## hydrogen-terminated germanium (111) with one Ge-H bond per top-layer atom, etch step (*Ge)SiHCl2 + HCl(g) → *GeH + SiHCl3(g) (HCl breaking the last Si-Ge back bond), 1.25 nm² supercell
HSE06-D3(BJ)//r²SCAN+rVV10 with a ωB97M-V cluster correction results
remark: not checked against measurements
E_ads of the reactant (negative if bound): -0.21 eV
energy of the separated products relative to the separated reactants: -0.36 eV
ΔE (separated reactants → adsorbed products): -0.72 eV
energy required to desorb the volatile reaction product: 0.36 eV

## α-cristobalite SiO₂(101) at a single-silanol coverage of 4.9 groups/nm², etch step (*O)3Si(SH) + H2O(g) → (*O)2Si(OH)(SH) + *OH (H2O breaking the Si-O back bond), 1.63 nm² supercell
r²SCAN+rVV10 results
remark: not checked against measurements
E_ads of the reactant (negative if bound): -0.75 eV

## chlorine-passivated Si(100)-2×1 surface with one chlorine atom on each dimer atom, etch step (*Si)2(*SiCl)SiCl + ClF(g) → (*Si)2SiClF + *SiCl2 (ClF breaking the Si-Si dimer bond), 1.18 nm² supercell
HSE06-D3(BJ)//r²SCAN+rVV10 with a ωB97M-V cluster correction results
remark: not checked against measurements
E_ads of the reactant (negative if bound): -0.11 eV